DFT results

Compound	Space group	Case	Functional	Remark	Harmonic wavenumber [cm⁻¹]
SiO2(101) (α-cristobalite, 4.9 single silanols/nm²)	-	gain peak (mostly the O-H stretch of OH bonded to Si) in the infrared difference spectrum (after less before, reacting groups only, field normal to the surface, 20 cm-1 line width) of the step Ga-O-H* + HfCl4 → Ga-O-HfCl3* + HCl (earlier: GaMe3 binds at O-H and loses Me as CH4, then H2O replaces the grafted group's Me with OH, releasing CH4 (twice)), 1.6 nm² cell	r2SCAN+rVV10	such values missed their lab check in r2SCAN+rVV10; the product may have lower forms	3819
pristine Al(111) slab	-	band of the antisymmetric Al-N stretch of N bonded to two Al and two C (mixed with the skeletal bend at N bonded to two Al and two C; one mode per cell) at the reacting site before the step SiMe3* → SiMe2* + Me* (earlier: SiMe3(NMe2) dissociates at its bond to NMe2), 1.1 nm² cell	rev-vdW-DF2	such values missed their lab check in r2SCAN+rVV10	408
rhombohedral AlLaO3	-	nitrogen substituting for oxygen, charge +3, C1 symmetry, local vibrational mode: the 3rd highest of 3 found about its light atoms	DFT-r2SCAN	its lab check passed, but had no case like this; may lie within the host's longitudinal optical band	776
monoclinic HfO2	P21/c	silicon–tungsten complex (Si_Hf–W_Hf), charge 0, C1 symmetry, local vibrational mode: the 2nd highest of 2, mainly a stretch of O-Si	HSE06 at r2SCAN's lattice	its lab check passed, but had no case like this; may lie within the host's longitudinal optical band	866